When AgTlSe2 (R-3m) is calculated with PBEsol, the N(E) within ~0.2 eV of EF is 0.639 states/eV per atom, the ⟨vF⟩ is 5.582 10⁵ m/s, the arithmetic mean of the Voigt and Reuss shear moduli is 21.74 GPa, the VRH Young's modulus is 58.83 GPa, the elastic constant C11 is 94.20 GPa and the elastic constant C12 is 53.31 GPa.
We ran HSE06 on ErAuCu4 (No. 216) (biaxial ε∥ = +1.2%, (001) plane) and found that its N(E) within ~0.2 eV of EF is 0.406 states/eV per atom, its near-EF spin polarization is -20.10 % and its highest spin magnetic moment among all atomic sites is 3.073 Bohr magnetons.
We ran BEEF-vdW on YZrAg2 (No. 38) and found that its N(E) within ~0.2 eV of EF is 1.317 states/eV per atom and its ⟨vF⟩ is 1.905 10⁵ m/s.
We ran HSE06 on In5N4As (No. 44) and found that its N(E) within ~0.2 eV of EF is 0.063 states/eV per atom.